DFT results

Crystal  Symmetry  Case  Method  Remark  Result
amorphous SiO2 with 4.1 OH per nm²  -  reaction RuCpEt(CO)2 → Ru(C5H5)Et(CO)* + CO (RuCpEt(CO)2 = dicarbonyl(cyclopentadienyl)(ethyl)ruthenium) at a full inhibitor layer of (dimethylamino)trimethylsilane (bound by SiMe3(NMe2) + H* → SiC3H9* + C2H7N; 2.8 per nm²), 1.45 nm² cell, gas at 10 Pa  transition-state theory on rev-vdW-DF2//r2SCAN+rVV10  not checked against measurements; from a constrained structure, not a true saddle; one patch of a glass that a learned potential made; the slab has a lower form; with estimated vibrations  log10 k_fwd (k_fwd in s⁻¹, adsorbed reactant) at 250 °C -33.0
gas-phase bond fission of InH2(AsH3) yielding InH(AsH3) + H  -  -  ωB97M-V//ωB97X-D3(BJ)  not checked against measurements  bond dissociation energy at 0 K 1.55 eV
one Cu atom on free-standing monolayer h-BN with a 21.8° tilt boundary of pentagons and heptagons, with N-N bonds  -  at the transition state for passing through  r2SCAN+rVV10  -  structural deformation energy of the sheet 6.73 eV
Hf0.5Zr0.5O2/SiO2 gate stack on Si(001)  -  O atom (bonded to 2 Si at 1.64 Å with an angle of 164°; 2.4 Å into the amorphous SiO2 from the Si/SiO2 interface at the channel's upper face) in a stack  HSE06 ΔSCF  atoms' shifts narrowly missed their lab check; one small model of the interface  O 1s core-level shift (CLS) from the average BE inside the amorphous SiO2 covering the channel's upper face 0.07 eV
clean (110) facet of W  -  reaction Mo(C6H6)2 → C12H11Mo* + H* (by C-H scission) at a full inhibitor layer of (dimethylamino)trimethylsilane (bound by SiMe3(NMe2) → SiC5H14N* + ½ H2; 2.0 per nm²), 1.48 nm² supercell, gas pressure 10 Pa  transition-state theory on optB88-vdW//r2SCAN+rVV10  not checked against measurements; a structure isn't fully relaxed; the inhibitors move aside, over an unknown barrier; with estimated vibrations  log10 of the probability of reaction per gas-surface collision at 250 °C -14.1
Al replacing Ga, with added F, close to the interface of the a-SiO2/a-InGaZnO4 heterostructure, model no. 2  -  in the amorphous InGaZnO4, 2.3 Å away from interface 1  HSE06  one site in one model; a metastable level; the glass itself may hold the carrier; the passivant doesn't stay bonded at the defect; includes a wider rearrangement of the stack; its depth differs with its charge; this method missed its lab check  E_t − E_v (+1/0), a-InGaZnO4 2.01 eV
hcp Ru(0001) / I4/mmm Al4Ca(100) junction  -  written bottom/top, 29:4 surface unit cells matched, mismatch strain up to 2.2%, each crystal twisted by 9° from the previous one (close-packed rows)  LAK + Landauer transport  the same calculation in r2SCAN missed its lab check on sharp joins of pure metals; an idealized interface  RA product 2.78 fΩ m²; average probability that an electron coming from the lower Ru is reflected 86.0 %; average reflection probability of electrons arriving from the overlying Al4Ca 44.5 %; area-normalized Landauer conductance 0.2343 ×10¹⁵ S/m²
hydrolytic cleavage of the indium–nitrogen bond of the InN model compound In(OH)F(H2O)-NHIn(OH)2(H2O) by H2O in an aqueous medium  -  neat H₂O, hydrolytic route, 3 added explicit H₂O  ωB97M-V/SMD//B3LYP-D4  this method missed its lab check; the metal has fewer neighbors than in many solids, so may react far more easily than its film; the metal may hold too few waters; ωB97M-V's barriers on metals are below measured ones; forms with a further bridge, which can be much lower, were left out  gas-phase electronic contribution to the activation free energy at 25 °C 84.3 kJ/mol; continuum solvation contribution to ΔG‡ at 25 °C -16.8 kJ/mol; ΔZPE term of the free-energy barrier ΔG‡ at 25 °C -0.5 kJ/mol; thermal enthalpy contribution to ΔG‡ at 25 °C -1.1 kJ/mol; -TΔS term in the Gibbs free energy barrier at 25 °C 1.6 kJ/mol
α-quartz GeO2  P3121  vacancy of Ge, charge -3, spin 1/2, about C1 symmetry, nucleus: O with 2 Ge at 1.74 to 1.91 Å, part of the defect, 3.72 Å from the atom with the most spin  r2SCAN on HSE06 geometries  this charge is never the stable one  ¹⁷O nuclear quadrupole coupling e²Qq/h -5.85 MHz; Voronoi atomic spin population ρ 0.001 electrons
gaseous Fe(CO)2  -  name: dicarbonyliron  r2SCAN-D4//ωB97X-D3(BJ)  not checked against measurements; the double hybrid and the other functionals disagree  E(neutral) − E(anion) with both at the neutral equilibrium geometry 1.04 eV
hexagonal silicon carbide (SiC)  No. 186  F dopant on the C sublattice at the Si core of the 30° Shockley partial on the basal plane, 4H polytype, Burgers vector 1/3⟨1-100⟩, line along ⟨11-20⟩, glide plane (0001), core structure: glide set, with its core atoms paired along the line, one defect per 12.3 Å of line  r2SCAN  this method missed its lab check in Si  binding energy to the dislocation (positive = attractive) at a Fermi level 0.44 eV above the VBM 1.23 eV; binding energy to the dislocation (positive = attractive) at a Fermi level 2.44 eV above the VBM 2.74 eV
clean (111) facet of Cu  -  reaction RuO4 → RuO4* (between the inhibitors) at a full inhibitor layer of butanoic acid (bound by nPrCOOH → C4H7O2* + ½ H2; 6.1 per nm²), 1.48 nm² surface unit cell  optB88-vdW//r2SCAN+rVV10  not checked against measurements; the inhibitors move aside, over an unknown barrier  final-state energy with products adsorbed, relative to reactants at infinite separation -1.15 eV
gaseous HfCl3(NH2)  -  name: amidotrichlorohafnium  ωB97M-V//ωB97X-D3(BJ)  -  positive-ion energy change on relaxing from the neutral's geometry -0.61 eV; ΔE for anion relaxation from the neutral equilibrium structure -0.68 eV
bare Cu(111) surface versus a methylated amorphous SiO2 surface used to model SiOCH, with 2.8 Si-CH3 and 1.4 OH per nm²  -  initial uptake of bis(ethylcyclopentadienyl)ruthenium after the inhibitor 2,2,6,6-tetramethyl-3,5-heptanedione (enol) (100 Pa; a layer with a one-molecule gap in each cell wherever it stays), precursor gas at 10 Pa  transition-state theory on optB88-vdW//r2SCAN+rVV10 (no better than guessing on published processes)  r2SCAN+rVV10 missed its lab check on sticking probabilities; first steps on ideal surfaces, not a film's selectivity; one patch of a glass that a learned potential made; the limits are for a further step that takes 1 s or no time; the slab may have a lower form; this approach missed its lab check on selectivity; uptake on Cu(111) may be too high; uptake on SiOCH may be too high  lower bound on log10 of the ratio of uptake rates, Cu(111) to SiOCH, at 150 °C 6.7; lower bound on log10 of the ratio of uptake rates, Cu(111) to SiOCH, at 350 °C 7.6; upper bound for the uptake rate on Cu(111) relative to that on SiOCH, as log10, at 150 °C 18.1; upper bound for the uptake rate on Cu(111) relative to that on SiOCH, as log10, at 350 °C 10.4
SbH(NCO) + H⁻ channel of DEA to gaseous SbH2(NCO)  -  -  PBE0-D3(BJ)//ωB97X-D3(BJ)  not checked against measurements  thermochemical threshold at 0 K 2.02 eV
zinc-blende SiGe  -  silicon vacancy (V_Si), an ordered alloy, charge -2, spin 1, about C3v symmetry, nucleus: Si with 4 Ge at 2.40 Å, 6.2 Å from the atom with the most spin, mean of 3 alike  HSE06  the ground state is unsure; the isotropic part lacks core polarization  ²⁹Si isotropic hf coupling (A_xx + A_yy + A_zz)/3 -3.97 MHz; anisotropic part b of the silicon-29 hyperfine interaction (where A∥ = a + 2b) -0.67 MHz
Cu_Ta in a-Ta50Si20N30  -  averaged over sites  PBEsol on r2SCAN geometries  not checked against measurements; a learned potential made the glass; sites were chosen for an easy hop of the host's atom  energy gained on bringing a Ta vacancy from far away to a neighbouring site 0.07 eV
In-Ga-Zn oxide (amorphous, 1:2:1 metal atomic ratio)  -  In atom (neighbours O at 2.02, 2.05, 2.23, 2.29, 2.33 and 2.60 Å; nearest metal Ga at 3.24 Å; 2.66 Å from the defect) at interstitial H (charge +1; as a hydroxyl; nearest metals Ga at 2.5 Å, In at 2.7 Å, Zn at 2.7 Å, In at 2.9 Å and Ga at 2.9 Å)  LAK ΔSCF on r2SCAN geometries  not checked against measurements; a learned potential made the glass; without the cell's charged background, about 0.2 eV higher per unit of positive charge  In 3d core-level shift (CLS) from the mean In binding energy in the pristine film 0.35 eV
first transition state in the aqueous cleavage of the Si-As bond of SiH2(OH)-AsH2 (a cluster model of arsenic-doped silicon) by water  -  3 further explicit waters, in pure water, direct path with no adduct; at this point: Si-O forms, Si-As breaks and H transfer  B3LYP-D4/C-PCM  -  length of the Si–As bond to the leaving group 3.259 Å; imaginary frequency magnitude 76 1/cm; length of the forming Si–O bond 1.700 Å; angle between the forming bond and the leaving-group bond 178 deg
AlHI* → AlI* + H* on Al/Ir-terminated IrAl(110)  -  -  harmonic transition-state theory on r2SCAN+rVV10//rev-vdW-DF2  the same calculation in rev-vdW-DF2 missed its lab check on barriers  log10 of the reverse rate constant in s⁻¹ at 300 °C, per site at unit coverages 11.0
clean RuAl(110) slab  -  C atom (bonded to H and 2 C; one of 4 alike) of intact adsorbed MgCp2, areal coverage of 1.00 per square nanometer  r2SCAN ΔSCF on r2SCAN+rVV10 geometries  not checked against measurements; partly dissociated, with a bond stretched by over 18%; at best metastable, as a reacted form is lower  core-level C 1s binding-energy shift (relative to C bonded to H, 2 C and Mg in gaseous MgCp2, after adding the adsorbate-free surface's work function) -1.33 eV; initial-state part of the C 1s shift (relative to C bonded to H, 2 C and Mg in gaseous MgCp2, after adding the adsorbate-free surface's work function) 1.41 eV; final-state (screening) part of the C 1s shift (relative to C bonded to H, 2 C and Mg in gaseous MgCp2, after adding the adsorbate-free surface's work function) -2.74 eV
β-silicon nitride  -  germanium substitutional on nitrogen (Ge_N), N site with 3 Si ligands, mean bond length 1.74 Å, net spin moment 1 μB when the charge is -2 and 0 μB when it is -3  r2SCAN  it has rearranged away from the named sites; one charge is never the lowest (negative U); such values missed their lab check  emission FWHM at 0 K for hole capture in charge state -3 0.78 eV
wurtzite cadmium selenide  No. 186  tin substitutional on cadmium (Sn_Cd)  HSE06  -  nearest-neighbor Sn-Se distance (charge state +1) 2.68 Å; off-center distance of the Sn dopant, charge state +1 0.02 Å
dissociative electron ionisation of an isolated C2F5CH2OH molecule into C2F5⁺, neutral CH2OH and 2 outgoing electrons  -  parent molecule: 2,2,3,3,3-pentafluoro-1-propanol  B2GP-PLYP-D3(BJ)//ωB97X-D3(BJ)  this method's mean absolute error is over its lab check's limit  thermochemical threshold at 0 K 13.11 eV
H-covered Si(100)-p(2×1) with all dimers doubly occupied (one H per dimer Si)  -  C atom (in C5H9O2; bonded to H and 2 C) of reacted acetylacetone (enol) (turned into C5H9O2 (with H from the slab, on Si)), areal coverage of 0.85 per square nanometer  r2SCAN ΔSCF on r2SCAN+rVV10 geometries  not checked against measurements; other products may be lower  shift in carbon 1s binding energy from that of carbon bonded to hydrogen and 2 carbon atoms in acetylacetone vapour -1.81 eV; initial-state part of the C 1s shift (relative to C bonded to H and 2 C in gaseous Hacac) -0.26 eV; final-state (screening) part of the C 1s shift (relative to C bonded to H and 2 C in gaseous Hacac) -1.55 eV
bare Ge(100), with buckled dimers (p(2×2))  -  Si atom (in SiH3; bonded to 3 H, and to Ge of the surface; one of 2 alike) of reacted Si2H6 (split into 2 × SiH3 (on Ge)), coverage 0.78 per nm²  r2SCAN on r2SCAN+rVV10 geometries  other products may be lower  Bader atomic charge q(Si) in the electronic ground state 2.06 e; Bader charge of Si with the core hole (hole charge included) 1.09 e; screening electrons gained by the adsorbate with the core hole (Bader count, which overstates charge transfer) 0.70; spread of the Si 2p3/2 initial-state shifts across like atoms (highest minus lowest) 0.19 eV
SrTiO3 (perovskite)  -  (111) film clamped to the lattice of SrIrO3, space group Cc, pseudocubic axes a ≤ b ≤ c, single domain at 0 K and fixed strain  LDA  the same calculation in r2SCAN+rVV10 missed its lab check; functionals disagree on how polar it is; seems to include a switch that may be irreversible; the cell is polar, so this may be a frozen ferroelectric's response; omits the quantum motion that keeps real SrTiO3 non-polar  out-of-plane dielectric constant between fields of ±1 MV/cm 298; field-induced polarization perpendicular to the film at 1 MV/cm, for the stiffer field polarity 21.12 μC cm⁻²; stored energy density at an out-of-plane field of 1 MV/cm in the stiffer direction 5.41 J/cm³
isolated Ta⁰–Os⁰ atom pair  -  state: lowest found, ratio: interaction energy / unscreened nuclear repulsion energy  scalar-relativistic r2SCAN  not checked against measurements  φ(r = 1 Å) 0.00336
elementary step CH3CH2CH2CH2* → CH3CH2CH2CH* + H* over the silicon-terminated (021) facet of C49-phase TiSi2 (axis convention a < c < b)  -  -  rev-vdW-DF2  not checked against measurements  ΔE_rxn (species adsorbed separately) 0.47 eV
near-interface H_i at the Al0.25Ga0.75N(0001)/Al2O3 interface  -  5.0 Å from interface 1 into the amorphous Al2O3 layer, Ga-polar Al0.25Ga0.75N(0001) in contact with a-Al2O3, +1 charge state bonded to 1 O, -1 charge state bonded to 2 Al  HISS  one site in one model; a metastable level in HSE06; the H stays a proton, with its electrons on the stack's own atoms; its depth differs with its charge; the same calculation in HSE06 missed its lab check  ε(0/-1) − E_VBM, Al0.25Ga0.75N 1.85 eV
uncovered (111) face of rhodium  -  N atom (bonded to O, and to 3 Rh of the surface) of intact adsorbed NO, areal coverage of 1.01 per square nanometer  r2SCAN ΔSCF on r2SCAN+rVV10 geometries  not checked against measurements  work-function-corrected N 1s binding energy shift vs. N with 3 bonded H neighbours in NH3 vapour (Φ of the adsorbate-free surface added) -0.08 eV; initial-state N 1s CLS vs N bonded to 3 H in NH3(g), after adding Φ of the adsorbate-free surface 5.42 eV; core-hole relaxation component of the nitrogen 1s binding energy shift relative to N bonded to 3 H in an isolated NH3 molecule, vacuum-aligned by adding the work function of the adsorbate-free slab -5.50 eV
monoclinic gallium oxide  -  tungsten substitutional on gallium (W_Ga), charge +3, on the Ga site with 6 O at 1.94 to 2.07 Å, atom: Ga with 6 O at 1.89 to 2.24 Å, 3.2 Å from the defect  r2SCAN  -  ground-state q_Bader(Ga) 1.99 e; defect-induced change in the Bader charge on gallium -0.01 e